Simulation summary

SrPdCu₄ [P6̄m2, hexagonal], +1.5% (0001) biaxial strain, out-of-plane dimension fixed by hybrid DFT (HSE06) -> density of states within about 0.2 eV of the Fermi level 0.221 states/eV per atom
C₁₂H₃₆Br₂P₄Tc [I4̄2m, tetragonal], at p = 2 GPa by hybrid DFT (HSE06) -> net moment 0.02 μB/atom
TlAlPAs [I4₁md, tetragonal] by DFT (r2SCAN) -> reflectance at 589 nm 57.40 %, refractive index at 589 nm 3.050, extinction coefficient at 589 nm 3.498, refractive index at 193 nm 1.350, extinction coefficient at 193 nm 2.267
Ti₂InN [R3̄m, rhombohedral] by DFT-PBEsol -> density of states within about 0.2 eV of the Fermi level 0.685 states/eV per atom, mean Fermi velocity 2.456 10⁵ m/s
Fe₆PtPdIr₂ [P4mm, tetragonal] by DFT-PBEsol (remark: not the ground state) -> density 13.52 g/cm³, mean distance to the nearest neighbour 2.544 Å, lattice constant a 2.684 Å, lattice constant c 17.40 Å, mean distance from the Ir site to its 12 nearest neighbours 2.621 Å
Ca₃CdO₄ [Pmmm, orthorhombic] by hybrid DFT (HSE06) -> volume 13.7 Å³/atom
Ag₂TeBr₆ [R3̄, rhombohedral], R3 ordering, 67% unlike pairs by HSE06+D3(BJ) -> theoretical band gap 2.89 eV
C₂Cl₄N₃P [Cmcm, orthorhombic], at p = 1.5 GPa by TASK (remark: doubtful) -> mean electron mass 4.60 m_e
ZnSiP₂ (zinc silicon phosphide) [Pna2₁, orthorhombic] by DFT (r2SCAN) -> volume 18.9 Å³/atom
HgGaBr₄ [P1̄, triclinic] by rev-vdW-DF2 -> theoretical band gap 2.13 eV
ScNi2Si3 [I4/mmm], +3% uniaxial strain along [100], other dimensions held by PET-MAD-S 1.6 (machine-learned potential) -> energy relative to the unstrained cell 8.193 meV/atom, uniaxial stress, positive in tension 6.094 GPa
alpha-tellurium dioxide [P4₁2₁2, tetragonal], (001)-plane biaxial strain: +2% by HSE06+BSE -> median energy of the optical transitions 5.676 eV
FeCSi [C2/m, monoclinic], AFM, alternating (010) planes by DFT-PBEsol -> volume 9.4 Å³/atom
Ca₃Cd₂Ge₄ [C2/m, monoclinic] by SevenNet-0 (machine-learned potential) -> shear modulus (Hill average) 10.85 GPa, Young's modulus (Hill average) 30.01 GPa, Poisson's ratio (Hill average) 0.384, longitudinal speed of sound in a polycrystal 3.427 km/s, transverse speed of sound in a polycrystal 1.489 km/s, elastic Debye temperature 173.7 K
CaSnO₃ (calcium stannate) [P4/mbm, tetragonal] by DFT (r2SCAN) -> median energy of the optical transitions 9.200 eV
C₁₈H₁₄O₂S₂ [P1̄, triclinic], at p = 2 GPa by r²SCAN+D3(BJ) -> hole mass (harmonic mean over directions) 1.344 m_e